DFT results

ordered CdS0.25Te0.75 [Pmn2_1, No. 31], As-for-Te substitution (site 2 of 2), dopant: As, 8.33% by PBEsol → calculated widest band gap in the vicinity of the Fermi level 0.623 eV, calculated occupied-unoccupied gap 0.000 eV
In2GaSb3 [P3m1, No. 156], Hg-for-Ga substitution (site 1 of 2), substituted fraction x = 1/8 by MS1 (remark: doubtful: it includes the strain energy of another functional's geometry) → substitutional energy 0.37 eV
Pb2AlTaO6 [R-3, No. 148], neutral O vacancy, 40 atoms per supercell, pure elements as reference by PBEsol → E_form 5.35 eV
RhAs(100) slab [Pnma, No. 62], 14.1 Å slab by LDA → vacuum work function 5.18 eV
ordered YTe0.5Se0.5 [P6_3/mmc, No. 194], P-for-Se substitution, substituted fraction x = 1/8 by HSE06 → average DOS within approximately ±0.4 eV of the Fermi level 0.274 states/eV per atom
CaP4 [P2_1/c, No. 14] by vdW-DF3-opt2 (remark: doubtful: it includes the strain energy of another functional's geometry) → formation enthalpy -0.51 eV per atom
Fe3Co2Ni2(11-20) slab [R3m, No. 160], 6.2 Å slab by PBEsol → vacuum work function 4.37 eV
BaLaAl2Ge2(11-20) slab [P-3m1, No. 164], 8.6 Å slab by PBEsol → vacuum work function 3.67 eV
A15 Cr by rev-vdW-DF2 → average DOS within approximately ±0.4 eV of the Fermi level 0.858 states/eV per atom
Mg4Pd3In [P4/mmm], Ag substituting for Mg, 1 in 16 by r2SCAN → lattice parameter a 4.386 Å, cell parameter along the c axis 7.109 Å, average distance from the dopant site to its 13 nearest neighbors 2.948 Å, volume change per atom -0.228 %
CsAgBr2Cl [I4/mmm, No. 139], neutral Br-on-Ag antisite (4-fold site), 30 atoms per supercell, pure elements as reference by PBEsol → E_form 1.12 eV
Sc6ZnTe2 [P-62m, No. 189], Y-for-Sc substitution (12-fold site), substituted fraction x = 1/18 by r2SCAN → lattice parameter a 7.808 Å, cell parameter along the c axis 3.852 Å, average distance from the dopant site to its 12 nearest neighbors 3.226 Å, volume change per atom 1.468 %
Ta2VFe [P4/mmm, No. 123] by PBEsol → average DOS within approximately ±0.4 eV of the Fermi level 0.795 states/eV per atom, spin polarization near the Fermi level 8.28 %, largest single-site spin moment (m_max) 0.484 μB
Cs4BeP2 [R-3m] by PET-OMAD-S (machine-learned potential) → Hill shear modulus 6.92 GPa, E_Hill 18.12 GPa, C11 26.19 GPa, C12 12.65 GPa, C13 7.67 GPa, C33 33.93 GPa
B6P5As [Cm], neutral P vacancy (site 4 of 5), 24-atom cell by PBEsol → total magnetization of the cell 1 μB, largest single-site spin moment (m_max) 0.125 μB
Ni5SnAs2(001) slab [Immm, No. 71], 5.6 Å slab by PBEsol → surface formation energy 1.41 J/m²
ordered HgS0.75Te0.125Se0.125 [Pm, No. 6] by HSE12 → calculated VBM–CBM gap 0.52 eV
LuZn2 [Imma], (110) surface, 5.5 Å film by PBEsol → average DOS within approximately ±0.2 eV of the Fermi level 0.780 states/eV per atom
Rh2NiAl4 [R-3m], (11-20) surface, 10.3 Å film by r2SCAN+rVV10 → average DOS within approximately ±0.2 eV of the Fermi level 0.416 states/eV per atom
RuCu3Al8 [Pm-3m, No. 221] by PBEsol → average DOS within approximately ±0.4 eV of the Fermi level 0.388 states/eV per atom
MgIrZn2 [I4/mmm], Pt substituting for Ir, 1 in 9 by HISS → average DOS within approximately ±0.4 eV of the Fermi level 0.261 states/eV per atom
Y3C2 [P-3m1], (11-20) surface, 5.4 Å film by SG4 → vacuum work function 2.54 eV
ordered ZnS0.2Se0.4Te0.4 [I-4m2, No. 119], Sb-for-Zn substitution (next to 4 Te), substituted fraction x = 1/15 by r2SCAN+D3(BJ)-ATM → substitutional energy 3.41 eV
Mg2ZnO3(110) slab [Cmc2_1, No. 36], 9.8 Å slab by HSEsol → E_vac − E_VBM 6.96 eV